DFT results

NaAu$_{3}$ZrTe$_{4}$ (space group Imm2) / r2SCAN / energy per atom referenced to the P$\bar{4}$3m atomic arrangement 62.41 meV per atom